DFT results

- NOSe2 (P-1), at 0.5 gigapascals: HSE06+D3(BJ) (remark: without LO-TO splitting) top optical phonon 903 cm⁻¹
- Li3VO4 (P-43m): r²SCAN density 2.695 g/cm³, mean distance to the nearest neighbour 1.810 Å, lattice constant a 4.373 Å, mean distance from the Li site to its 4 nearest neighbours 1.958 Å